Simulation summary

Calculations on C on N's site next to P on Si's site in beta-Si3N4 in P63/m (charge 0, on the N site with 3 Si at 1.73 to 1.74 Å) with DFT-r2SCAN yield a Bader charge of one N atom 3.7 Å from the defect center of -2.31 e.